Simulation summary

compound & space group & system & method & remark & ω_max(Γ) [cm-1] \\
\hline
tetragonal VHfCSi & P4/mmm & in the HfZrCSi lattice & PET-OMat-S (machine-learned potential) & without LO-TO splitting & 439 \\
tetragonal GaAl₂P₂As & I4̄m2 & - & GFN1-xTB (tight binding) & without LO-TO splitting & 400 \\